First-principles data

vdW-DF2 run on Hg2Zn3SeS2Te2 (space group Cm) finished: volume = 30 Å³/atom
MACE-MPA-0 (machine-learned potential) run on ordered W1.5Mo0.5Cr (space group P4/mmm) finished: volume = 15 Å³/atom
MACE-MPA-0+D3(BJ) (machine-learned potential) run on MgPb2I6 (space group C2/m) finished: volume = 40 Å³/atom
r²SCAN run on CoPd3 (space group P4/mmm) finished: volume = 14 Å³/atom
MACE-MPA-0 (machine-learned potential) run on ScPtGaAl (space group Cmc2_1) finished: volume = 17 Å³/atom
r²SCAN run on In4Al4N2As3P3 (space group Cm) finished: volume = 21 Å³/atom
GGA-PBEsol run on VNi (space group Cmmm) finished: volume = 12 Å³/atom
GGA-PBEsol run on ScSbO4 (space group P2_1/c) finished: volume = 12 Å³/atom